DFT results

NH2* adlayer on Ni–Si-terminated NiSi(010) (cell axes b < a < c), slab area 1.16 × 10⁻¹⁴ cm² per cell | rev-vdW-DF2 (remark: not checked against measurements; the surface itself rearranges; at best metastable in rev-vdW-DF2; lies above a mixture of thinner and denser layers in rev-vdW-DF2) | mean formation energy per adsorbate (10.4 per nm², against NH3(g) and H2(g)) -0.44 eV
Mo(321) bearing an acac adlayer, 1.11 nm² cell, acac: acetylacetonate | rev-vdW-DF2 (remark: not checked against measurements; at best metastable in rev-vdW-DF2; a forced packing, past saturation) | mean formation energy per adsorbate (5.4 per nm², against CH4(g), H2O(g) and H2(g)) 4.16 eV
an adlayer of NH on Si-terminated hexagonal MoSi2(10-11), 1.07 nm² cell | optB88-vdW//rev-vdW-DF2 (remark: not checked against measurements; the surface itself rearranges; lies above a mixture of thinner and denser layers in rev-vdW-DF2) | mean formation energy per adsorbate (14.1 per nm², against NH3(g) and H2(g)) -0.46 eV
an adlayer of atomic C on Rh(211), 1.07 nm² cell | r²SCAN+rVV10//rev-vdW-DF2 (remark: the surface itself rearranges; lies above a mixture of thinner and denser layers in rev-vdW-DF2; the slab's lower magnetic state isn't used) | mean formation energy per adsorbate (15.0 per nm², against CH4(g) and H2(g)) 2.10 eV
adlayer of TiCp on Al-terminated γ-TiAl(110), slab area 1.37 × 10⁻¹⁴ cm² per cell | rev-vdW-DF2 (remark: not checked against measurements; at best metastable in rev-vdW-DF2) | mean formation energy per adsorbate (5.1 per nm², against Ti(s), CH4(g) and H2(g)) 4.84 eV
an adlayer of SiF on Si-terminated PtSi(011) (axes b < a < c), 1.58 nm² cell | rev-vdW-DF2 (remark: not checked against measurements; lies above a mixture of thinner and denser layers in rev-vdW-DF2) | mean formation energy per adsorbate (5.1 per nm², against HF(g), SiH4(g) and H2(g)) -1.52 eV
an adlayer of atomic Si on Ru(10-15), 1.35 nm² cell | optB88-vdW//rev-vdW-DF2 | mean formation energy per adsorbate (0.7 per nm², against SiH4(g) and H2(g)) -2.13 eV | mean formation energy per adsorbate (3.0 per nm², against SiH4(g) and H2(g)) -1.97 eV | mean formation energy per adsorbate (5.9 per nm², against SiH4(g) and H2(g)) -1.80 eV | mean formation energy per adsorbate (7.4 per nm², against SiH4(g) and H2(g)) -1.68 eV | mean formation energy per adsorbate (8.9 per nm², against SiH4(g) and H2(g)) -1.55 eV | mean formation energy per adsorbate (11.8 per nm², against SiH4(g) and H2(g)) -1.33 eV
P/RuAl(100) adlayer system with atomic P on the Al termination, slab area 1.07 × 10⁻¹⁴ cm² per cell | r²SCAN+rVV10//rev-vdW-DF2 (remark: not checked against measurements; at best metastable in rev-vdW-DF2) | mean formation energy per adsorbate (14.9 per nm², against PH3(g) and H2(g)) -0.37 eV
an adlayer of NiCp on Ni(111), 1.32 nm² cell | rev-vdW-DF2 (remark: not checked against measurements; lies above a mixture of thinner and denser layers in rev-vdW-DF2) | mean formation energy per adsorbate (2.3 per nm², against Ni(s), CH4(g) and H2(g)) 5.18 eV
an adlayer of atomic Si on Si-terminated C49-TiSi2(021) (axes a < c < b), 1.36 nm² cell | r²SCAN+rVV10//rev-vdW-DF2 (remark: not checked against measurements; lies above a mixture of thinner and denser layers in rev-vdW-DF2) | mean formation energy per adsorbate (5.9 per nm², against SiH4(g) and H2(g)) -0.25 eV | mean formation energy per adsorbate (7.4 per nm², against SiH4(g) and H2(g)) -0.18 eV | mean formation energy per adsorbate (9.6 per nm², against SiH4(g) and H2(g)) -0.14 eV | mean formation energy per adsorbate (11.1 per nm², against SiH4(g) and H2(g)) -0.12 eV
Al(CH3) adsorbed on Ir(211), slab area 1.09 × 10⁻¹⁴ cm² per cell | rev-vdW-DF2 (remark: not checked against measurements) | mean formation energy per adsorbate (9.1 per nm², against Al(s), CH4(g) and H2(g)) -1.64 eV | mean formation energy per adsorbate (11.0 per nm², against Al(s), CH4(g) and H2(g)) -1.32 eV
overlayer of NH2 on Si-terminated HfSi(210) (b < c < a setting), slab area 1.07 × 10⁻¹⁴ cm² per cell | rev-vdW-DF2 (remark: not checked against measurements; the surface itself rearranges; at best metastable in rev-vdW-DF2) | mean formation energy per adsorbate (13.1 per nm², against NH3(g) and H2(g)) -0.28 eV
an adlayer of acac on Si-terminated CoSi2(111), 1.12 nm² cell, acac: acetylacetonate | optB88-vdW//rev-vdW-DF2 (remark: not checked against measurements; the surface itself rearranges) | mean formation energy per adsorbate (3.6 per nm², against CH4(g), H2O(g) and H2(g)) 4.23 eV
adlayer of atomic Mo on Mo/N-terminated β-Mo2N(001), slab area 1.08 × 10⁻¹⁴ cm² per cell | RPBE//rev-vdW-DF2 (remark: not checked against measurements; the surface itself rearranges; lies above a mixture of thinner and denser layers in rev-vdW-DF2) | mean formation energy per adsorbate (7.4 per nm², against Mo(s)) 1.03 eV
Cu(111) with an adlayer of O atoms, slab area 0.9 × 10⁻¹⁴ cm² per cell | r²SCAN+rVV10//rev-vdW-DF2 (remark: the surface itself rearranges; at best metastable in rev-vdW-DF2; may be too high, as it was run without spin; may be far too high, as forms that rebuild the surface were set aside) | mean formation energy per adsorbate (10.0 per nm², against O2(g)) -1.49 eV
NbSi2(10-12) slab with Si termination and an adsorbed layer of Si atoms, slab area 1.53 × 10⁻¹⁴ cm² per cell | rev-vdW-DF2 (remark: not checked against measurements) | mean formation energy per adsorbate (0.7 per nm², against SiH4(g) and H2(g)) -0.33 eV | mean formation energy per adsorbate (7.8 per nm², against SiH4(g) and H2(g)) -0.33 eV | mean formation energy per adsorbate (9.8 per nm², against SiH4(g) and H2(g)) -0.27 eV | mean formation energy per adsorbate (11.7 per nm², against SiH4(g) and H2(g)) -0.22 eV | mean formation energy per adsorbate (13.7 per nm², against SiH4(g) and H2(g)) -0.19 eV